Simulation summary

Formula; Symmetry; System; Method; Remark; Result
Al7BN8; Cm; substitutional Pt on the Al site (PtAl), at the 4b lattice site of an ordered alloy, with 4 nitrogen neighbours averaging 1.90 Å from the site, atoms exchanged with the pure elemental phases; rev-vdW-DF2 with HSE06 band edges; not checked against measurements; "ΔH_f (E_F = E_VBM + E_g/2) 6.50 eV; equilibrium charge state for a mid-gap Fermi level 0.00 e"
ordered ZnSe0.25S0.75; P-43m; substitutional I on the Se site (ISe), ordered compound, μ_i set to the pure elements; rev-vdW-DF2 with HSE06 band edges; not checked against measurements; "ΔH_f (E_F = E_VBM + E_g/2) 1.03 eV; equilibrium charge state for a mid-gap Fermi level 1 e"
alpha-Bi2Se3; -; substitutional Mg on the Bi site (MgBi), using elemental reference phases for the atomic chemical potentials; DFT-HSE06; not checked against measurements; "ΔH_f (E_F = E_VBM + E_g/2) -1.59 eV; equilibrium charge state for a mid-gap Fermi level -1 e; formation energy in the -1 charge state with the Fermi level at the valence band maximum -1.17 eV"
ordered Ga0.5Al0.5Sb; P-4m2; substitutional In on the Al site (InAl), ordered compound, μ_i set to the pure elements; rev-vdW-DF2 with HSE06 band edges; not checked against measurements; "ΔH_f (E_F = E_VBM + E_g/2) 0.39 eV; equilibrium charge state for a mid-gap Fermi level 0.00 e"
luzonite-type Ga0.75Al0.25As; -; substitutional B on the As site (BAs), ordered compound, μ_i set to the pure elements; DFT-HSE06; not checked against measurements; "ΔH_f (E_F = E_VBM + E_g/2) 2.63 eV; equilibrium charge state for a mid-gap Fermi level -2 e; formation energy in the -1 charge state with the Fermi level at the valence band maximum 3.82 eV; formation energy in the -2 charge state with the Fermi level at the valence band maximum 4.30 eV"
2H-MoSe2; -; Ag in an interstitial position (Ag_i), using elemental reference phases for the atomic chemical potentials; DFT-HSE06; "a lower state may be missing; not checked against measurements"; "ΔH_f (E_F = E_VBM + E_g/2) 1.89 eV; equilibrium charge state for a mid-gap Fermi level 1 e; formation energy in the +1 charge state with the Fermi level at the valence band maximum 1.19 eV; formation energy in the 0 charge state with the Fermi level at the valence band maximum 2.41 eV"
ferroelectric TaLiO3; -; substitutional vanadium on the Ta site, using elemental reference phases for the atomic chemical potentials; r²SCAN with HSE06 band edges; not checked against measurements; "ΔH_f (E_F = E_VBM + E_g/2) 2.62 eV; equilibrium charge state for a mid-gap Fermi level 0.00 e"
zinc-blende ZnS; F-43m; interstitial W, with the pure elements as reservoirs; r²SCAN with HSE06 band edges; "a lower state may be missing; not checked against measurements"; "ΔH_f (E_F = E_VBM + E_g/2) 5.76 eV; equilibrium charge state for a mid-gap Fermi level 2 e"
ordered AlSb0.5As0.5; P-4m2; substitutional Si on the Al site (SiAl), ordered compound, μ_i set to the pure elements; r²SCAN+rVV10 with HSE06 band edges; not checked against measurements; "ΔH_f (E_F = E_VBM + E_g/2) 1.17 eV; equilibrium charge state for a mid-gap Fermi level 1 e"
ordered Ga0.75Al0.25P; P-43m; Ru in an interstitial position (Ru_i), ordered compound, μ_i set to the pure elements; r²SCAN with HSE06 band edges; "a lower state may be missing; not checked against measurements"; "ΔH_f (E_F = E_VBM + E_g/2) 2.85 eV; equilibrium charge state for a mid-gap Fermi level 0.00 e"
ZrSiO4; I41/amd; substitutional N on the O site (NO), using elemental reference phases for the atomic chemical potentials; rev-vdW-DF2 with HSE06 band edges; not checked against measurements; "ΔH_f (E_F = E_VBM + E_g/2) 4.48 eV; equilibrium charge state for a mid-gap Fermi level -1 e"
ordered Mg0.5Zn0.5Se; P-4m2; substitutional Cr on the Mg site (CrMg), ordered compound, μ_i set to the pure elements; r²SCAN+rVV10 with HSE06 band edges; not checked against measurements; "ΔH_f (E_F = E_VBM + E_g/2) 2.32 eV; equilibrium charge state for a mid-gap Fermi level 0.00 e"